{"formula": "initially bare monoclinic HfO2(-111), then modified (added HCl: 3.1 per nm²)", "case": "recoil ejection of Cl from the surface, 6.016 eV primary knock-on atom Cl in the topmost position, 1 Cl–Hf bond to the slab, directed along the normal toward vacuum, 1.31 nm² cell, 0 K, one simulation", "xc": "r2SCAN molecular dynamics", "remark": "the fragment may still share charge with the slab where its flight was stopped", "E_kin,⊥ of the Cl atom at 10.3 fs [eV]": 5.26, "E_kin,⊥ of the Cl atom at 19.3 fs [eV]": 4.42, "E_kin,⊥ of the Cl atom at 29.8 fs [eV]": 3.69, "E_kin,⊥ of the Cl atom at 41.8 fs [eV]": 3.13, "E_kin,⊥ of the Cl atom at 53.8 fs [eV]": 2.73}